First-principles data

When the band of the Si-O stretch of O bonded to Hf and Si (mixed with the Hf-O stretch of O bonded to Hf and Si; one mode per cell) at the reacting site after the step O-HfCl3* + H2Se → O-HfCl2(SeH)* + HCl (earlier: HfCl4 binds at O-H and loses Cl as HCl) on low-cristobalite SiO$_{2}$(101) (single-silanol coverage: 4.9 nm⁻²) (A$_{cell}$ = 1.6 nm²) is calculated with rev-vdW-DF2 (remark: the product may have lower forms), the average interatomic distance in the bonds that stretch is 1.629 Å.